Calculated properties

Calculations on the recoil ejection of HF from the surface of rearranged form of amorphous HfO2 with F, then modified (added HF: 5.0 per nm²) (kick along the outward normal to the group HF as a whole, which has 1 F-Hf bond to the surface and whose F lies 2.49 Å below the highest atom, 1.19 nm² cell at 0 K) with r²SCAN+rVV10 on r²SCAN geometries (remark: not checked against measurements; a learned potential made the glass) yield a frozen-atom removal energy (to take neutral HF far away with every atom frozen) of 1.97 eV.